DFT results

r2SCAN meta-GGA run on KNbSe₃ [R3m] finished: mean electron mass = 0.43 m_e
SevenNet-l3i5 (machine-learned potential) run on wurtzite CdSe [P63mc] finished: lowest optical phonon at the zone centre (negative if imaginary) = 33.79 cm⁻¹
rev-vdW-DF2 run on BaTaO₃ [Pm3̄m], +2% biaxial strain in the (111) plane finished: volume = 14.1 Å³/atom
DFT-LDA run on ordered InCl₀.₇₅Br₀.₂₅ [P4/mmm] (remark: doubtful) finished: mean electron mass = 0.13 m_e
DFT (PBEsol) run on HfO₂ [Pbcn] (remark: doubtful) finished: highest zone-centre vibration of the computed cell = 784.8 cm⁻¹
r2SCAN meta-GGA run on LaBi₂FeO₆ [R3] finished: lattice constant a = 5.955 Å, lattice constant c = 14.61 Å, density = 7.868 g/cm³, mean distance to the nearest neighbour = 2.138 Å, shortest distance from Fe to its first shell of neighbours = 2.003 Å, longest distance from Fe to its first shell of neighbours = 2.167 Å
SevenNet-0+D3(BJ) (machine-learned potential) run on VCr₂AlO₆ [R3], +1% biaxial strain in the (0001) plane (remark: not the ground state) finished: energy relative to the unstrained cell = 1.707 meV/atom, mean in-plane stress, positive in tension = 2.749 GPa
PET-MAD-S 1.6 (machine-learned potential) run on Pb₂GaVO₆ [P4/mmm] finished: lowest optical phonon at the zone centre (negative if imaginary) = -408.4 cm⁻¹